Computed values

With r²SCAN with HSE06's shift, we obtain for Sb50Se50 glass (at.%) (remark: a learned potential made the glass) a refractive index at 1550 nm of 3.884.